Calculated properties

According to N12, CaC2-type YC2 has a density of states N(E) averaged over approximately EF ± 0.2 eV of 0.256 states/eV per atom and an average electron speed at the Fermi level of 9.260 10⁵ m/s.

At the r2SCAN meta-GGA level, ordered In0.6Ga0.2Al0.2P [Cm] (at 4 GPa) shows a lattice parameter a of 13.23 Å, a unit-cell edge length b of 3.976 Å, a lattice parameter c of 9.769 Å, a mass density of 4.426 g/cm³, a mean NN distance of 2.384 Å and a minimum first-shell distance around P of 2.325 Å.

According to DFT (PBEsol), ZrRu2Zn [P4/mmm] has an elastic stiffness coefficient c13 of 182.4 GPa, an elastic stiffness coefficient c33 of 241.3 GPa, an elastic stiffness coefficient c44 of 105.2 GPa, a polycrystalline Poisson's ratio ν (Hill average) of 0.344, a polycrystalline P-wave velocity of 5.430 km s⁻¹ and a S-wave velocity of the polycrystalline material of 2.647 km s⁻¹.

At the SCAN level, NiSnSb [R-3m] shows a density of states N(E) averaged over approximately EF ± 0.2 eV of 0.485 states/eV per atom.

At the DFT (PBEsol) level, Mg3HgS2Se2 [Pmm2] shows an average electron effective mass of 0.19 m_e.

At the DFT-LDA level, Mg5Co [P4/mmm] shows a density of states N(E) averaged over approximately EF ± 0.2 eV of 0.508 states/eV per atom.

At the DFT (PBEsol) level, Ga4B3As7 [R3m] shows a formation enthalpy of 0.0 eV/atom.

According to r2SCAN+D3(BJ)-ATM+SOC, PtSSe [C2/m] (+2.4% biaxial strain in the (100) plane) has a theoretical Eg^dir of 1.038 eV.

At the r2SCAN meta-GGA level, ordered K0.5Rb0.5AlSe2 [Pm] shows a formation enthalpy of -1.3 eV/atom.

At the DFT (PBEsol) level, ordered AlP0.5As0.5 [P3m1] (remark: without LO-TO splitting) shows a top zone-centre optical mode of 455 cm^-1.

At the PBEsol+D3(BJ) level, AlBP2 [P-4m2] shows an atomic volume of 15 A^3/atom.

According to PET-OMat-S (machine-learned potential), Ca4N2HI [R-3m] has an atomic volume of 20 A^3/atom.